First-principles data

With r2SCAN, we obtain for the (010) surface of AlGa$_4$InSb$_6$ [Cm, monoclinic] (6.5 Å film) a surface formation energy of 0.48 J/m².
With PBEsol, we obtain for the (0001) surface of Ir$_3$Sc$_4$ [R$\bar{3}$m, rhombohedral] (14.6 Å film) a surface formation energy of 1.15 J/m².
Calculations on the (001) surface of C$_2$FeY$_2$ [C2/m, monoclinic] (11.3 Å film) with r2SCAN yield a surface formation energy of 1.94 J/m².
With PBEsol, we obtain for the (001) surface of La$_3$Mg$_4$ [I4/mmm, tetragonal] (16.5 Å film) a surface formation energy of 0.96 J/m².
Calculations on the (110) surface of NiGe2 [Fm-3m] (10.0 Å film) with r2SCAN yield a surface formation energy of 0.92 J/m².
With LDA, we obtain for the (101) surface of RuAl8 [I4/mmm] (14.2 Å film) (remark: doubtful: it includes the strain energy of another functional's geometry) a surface formation energy of 1.26 J/m².
With HSEsol+SOC, we obtain for the (11$\bar{2}$0) surface of Al$_3$InN$_4$ [R3m, rhombohedral] (8.0 Å film) (remark: doubtful: it includes the strain energy of another functional's geometry) a surface formation energy of 1.94 J/m².
With HSEsol, we obtain for the (001) surface of Ta2Nb9 [C2/m] (18.6 Å film) (remark: doubtful: it includes the strain energy of another functional's geometry) a surface formation energy of 2.85 J/m².